First-principles data

PET-OMat-S (machine-learned potential) gives the (100) surface of BaIrCu (C2/m, no. 12) (5.3 Å thick film) a surface formation energy of 0.51 J m-2.
r2SCAN+rVV10 gives the (100) surface of Sr2CuCrO3S (P4/nmm, no. 129) (3.9 Å thick film) (remark: doubtful: it includes the strain energy of another functional's geometry) a surface formation energy of 1.12 J m-2.
SCAN+rVV10 predicts that the (001) surface of PtPd6Au2 (C2/m, no. 12) (15.8 Å thick film) (remark: doubtful: it includes the strain energy of another functional's geometry) has a surface formation energy of 1.90 J m-2.
DFT (r2SCAN) gives the (001) surface of Ru2CoAl2 (I4/mmm, no. 139) (7.0 Å thick film) a surface formation energy of 1.35 J m-2.
hybrid DFT (HSE06) predicts that the (11-20) surface of HfCu2 (P6/mmm) (12.7 Å film) (remark: doubtful: it includes the strain energy of another functional's geometry) has a surface formation energy of 1.97 J m-2.
DFT (PBEsol) gives the (110) surface of HfRu2Ge (Fm-3m) (8.8 Å film) a surface formation energy of 2.28 J m-2.
r2SCAN+D4 predicts that the (110) surface of LiPF6 (Fm-3m, no. 225) (12.9 Å thick film) has a surface formation energy of 0.29 J m-2.
DFT (PBEsol) predicts that the (110) surface of Ba2Ir3O8 (C2/m, no. 12) (16.7 Å thick film) has a surface formation energy of 0.80 J m-2.
r2SCAN+D3(BJ)-ATM+SOC predicts that the (110) surface of Ag9Cu (P4/m, no. 83) (18.0 Å thick film) (remark: doubtful: it includes the strain energy of another functional's geometry) has a surface formation energy of 1.39 J m-2.
HISS gives the (11-20) surface of SrNiCuSi (P-6m2, no. 187) (4.0 Å thick film) (remark: doubtful: it includes the strain energy of another functional's geometry) a surface formation energy of 1.11 J m-2.
DFT (PBEsol) predicts that the (010) surface of LaSbP2 (Cm, no. 8) (15.9 Å thick film) (remark: doubtful: the cells may differ in a second way, such as a distortion that only some of them made, so their differences needn't come from the stated change) has a surface formation energy of 0.86 J m-2.
hybrid DFT (HSE06) gives the (100) surface of Ni3Sn2Sb (Cmcm) (11.8 Å film) (remark: doubtful: it includes the strain energy of another functional's geometry) a surface formation energy of 1.36 J m-2.
DFT (r2SCAN) gives the (100) surface of YGe (Pnma, no. 62) (15.8 Å thick film) a surface formation energy of 1.64 J m-2.
DFT (PBEsol) predicts that the (110) surface of V4CrMn3 (P4/mmm, no. 123) (10.1 Å thick film) has a surface formation energy of 3.43 J m-2.
DFT (r2SCAN) predicts that the (10-10) surface of Mg2Pd3Sn (P-3m1, no. 164) (11.7 Å thick film) has a surface formation energy of 1.18 J m-2.
DFT (PBEsol) gives the (010) surface of Ba2AgCu (P21/m, no. 11) (4.6 Å thick film) a surface formation energy of 0.50 J m-2.